First-principles data

B8HfV3 [P6/mmm] was studied in HSE06, where its D(E) averaged from about 0.4 eV below to about 0.4 eV above E_F equals 0.267 states/eV per atom. Within r2SCAN+rVV10, Cr3Si-type Mo3Pt is found to have a D(E) averaged from about 0.4 eV below to about 0.4 eV above E_F of 0.993 states/eV per atom. Within PBEsol, As2GaGeRu4Sr2 [Amm2] (remark: doubtful: it relaxed to a cell whose proportions differ from the given one's by over 8%) is found to have a D(E) averaged from about 0.4 eV below to about 0.4 eV above E_F of 0.520 states/eV per atom, a polycrystalline shear modulus in the Voigt-Reuss-Hill approximation of 57.19 GPa, a Young's modulus (Voigt–Reuss–Hill average) of 142.5 GPa, a highest zone-center phonon frequency of the computed cell of 282.2 cm-1, a mixing enthalpy with respect to I4mm SrRu2GeAs and I4mm SrRu2GaAs of -1.743 meV/atom and a ν_H of 0.246. Within r2SCAN, Al6Hf2Zn3Zr [C2/m] is found to have a D(E) averaged from about 0.4 eV below to about 0.4 eV above E_F of 0.250 states/eV per atom, a highest zone-center phonon frequency of the computed cell of 355.3 cm-1 and a mixing enthalpy with respect to P4/mmm HfZnAl2 and P4/mmm ZrZnAl2 of 0.086 meV/atom. Within HSE06, InNi2Pt2Sc2Zn [P-4m2] is found to have a D(E) averaged from about 0.4 eV below to about 0.4 eV above E_F of 0.454 states/eV per atom and a highest zone-center phonon frequency of the computed cell of 279.4 cm-1. CrO2 [Pa-3] was studied in HSE06, where its D(E) averaged from about 0.4 eV below to about 0.4 eV above E_F equals 0.027 states/eV per atom, its spin polarization P close to the Fermi level equals 100 % and its highest spin magnetic moment among all atomic sites equals 2.504 μ_B. FeHf3Mn2Sb6 [P-31m] was studied in r2SCAN, where its D(E) averaged from about 0.4 eV below to about 0.4 eV above E_F equals 0.443 states/eV per atom, its spin polarization P close to the Fermi level equals -13.49 %, its highest zone-center phonon frequency of the computed cell equals 200.1 cm-1, its highest spin magnetic moment among all atomic sites equals 4.074 μ_B and its mixing enthalpy with respect to P-3m1 MnHfSb2 and P-3m1 FeHfSb2 equals -13.56 meV/atom. VMn2Zn [P4/mmm] was studied in PBEsol (remark: doubtful), where its D(E) averaged from about 0.4 eV below to about 0.4 eV above E_F equals 0.606 states/eV per atom, its spin polarization P close to the Fermi level equals -42.83 % and its highest spin magnetic moment among all atomic sites equals 1.882 μ_B. Cr2MnMo [R-3m] was studied in AM05 (remark: doubtful), where its D(E) averaged from about 0.4 eV below to about 0.4 eV above E_F equals 1.382 states/eV per atom, its spin polarization P close to the Fermi level equals 16.33 % and its highest spin magnetic moment among all atomic sites equals 1.188 μ_B. Within SG4, MoN2Ta [P321] is found to have a D(E) averaged from about 0.4 eV below to about 0.4 eV above E_F of 0.526 states/eV per atom. Within OFR2, Au6Ca2LiMg3 [Cmmm] is found to have a D(E) averaged from about 0.4 eV below to about 0.4 eV above E_F of 0.337 states/eV per atom. Within HSE06+D3(BJ), HfSe6Te2Zr3 [P3m1] (biaxial ε_∥ = -1.5%, (0001) plane) is found to have a D(E) averaged from about 0.4 eV below to about 0.4 eV above E_F of 0.159 states/eV per atom, a strain energy of 4.624 meV/atom and a mean in-plane stress σ_∥ (positive = tensile) of -2.080 GPa. Within r2SCAN+SOC, LaMgY [I4mm] (sheared by +3.38% between the [110] and [001] axes) is found to have a D(E) averaged from about 0.4 eV below to about 0.4 eV above E_F of 1.149 states/eV per atom, a strain energy of 3.799 meV/atom and a shear stress τ of 1.162 GPa. Within optB88-vdW, Mo6Ta4TiZr [C2/m] is found to have a D(E) averaged from about 0.4 eV below to about 0.4 eV above E_F of 1.030 states/eV per atom. C2Hf2In2Ti3V [Fmmm] was studied in vdW-DF2, where its D(E) averaged from about 0.4 eV below to about 0.4 eV above E_F equals 0.863 states/eV per atom. AuNi3Sr2Zn4 [Amm2] was studied in r2SCAN+rVV10, where its D(E) averaged from about 0.4 eV below to about 0.4 eV above E_F equals 0.500 states/eV per atom. Within r2SCAN, Pt5Ga [P-1] is found to have a D(E) averaged from about 0.4 eV below to about 0.4 eV above E_F of 0.822 states/eV per atom and a highest zone-center phonon frequency of the computed cell of 188.6 cm-1. C4Mo3N2Ti3 [P4mm] was studied in HISS, where its D(E) averaged from about 0.4 eV below to about 0.4 eV above E_F equals 0.328 states/eV per atom. CrRu4V3 [Im-3m] was studied in PBEsol, where its D(E) averaged from about 0.4 eV below to about 0.4 eV above E_F equals 1.293 states/eV per atom, its spin polarization P close to the Fermi level equals 27.37 %, its polycrystalline shear modulus in the Voigt-Reuss-Hill approximation equals 102.0 GPa, its Young's modulus (Voigt–Reuss–Hill average) equals 271.4 GPa, its highest zone-center phonon frequency of the computed cell equals 270.0 cm-1 and its highest spin magnetic moment among all atomic sites equals 2.360 μ_B. Within PBEsol, CoHfInNi [I-4m2] is found to have a D(E) averaged from about 0.4 eV below to about 0.4 eV above E_F of 0.827 states/eV per atom and a highest spin magnetic moment among all atomic sites of 0.000 μ_B. AsBi2Sb5Ti4 [Amm2] (biaxial ε_∥ = -2.4%, (010) plane) was studied in HSE06, where its D(E) averaged from about 0.4 eV below to about 0.4 eV above E_F equals 0.268 states/eV per atom, its strain energy equals 16.22 meV/atom and its mean in-plane stress σ_∥ (positive = tensile) equals -5.325 GPa. Within HISS, Al2Pt [I4/mcm] (on the lattice of Al2Cu) is found to have a D(E) averaged from about 0.4 eV below to about 0.4 eV above E_F of 0.254 states/eV per atom. Within LAK, Ca2HfP4Zr [P2/m] is found to have a D(E) averaged from about 0.4 eV below to about 0.4 eV above E_F of 0.096 states/eV per atom. Within HSE06, Cu3N6TiZr2 [C2/m] is found to have a D(E) averaged from about 0.4 eV below to about 0.4 eV above E_F of 0.423 states/eV per atom.